First-principles data

vitreous GeO$_{2}$, reaction Ge-O + H2O → Ge-OH + H-O of one molecule with one Ge-O bond, post-reaction structure for a 1.76 Å scissile bond chosen as representative, where the attacked germanium had 4 O ligands and the leaving oxygen bound 2 Ge at 126° to the bond | r²SCAN+rVV10 (remark: a learned potential made the glass; other bonds change too) | distance from the attacked Ge to the leaving O: 4.14 Å | distance from the attacked Ge to the molecule's O: 1.79 Å | distance from the molecule's O to the transferred H: 3.31 Å | distance from the leaving O to the transferred H: 0.97 Å